crystal	space group	system	theory	remark	net magnetic moment of the simulation cell (spin only) [μ_B]	maximum atom-resolved spin moment [μ_B]
NiNa₂O₂	C2/m	Au_{Ni} defect, 1 out of 7	DFT (PBEsol)	doubtful: it relaxed to a cell whose proportions differ from the given one's by over 8%	1	0.370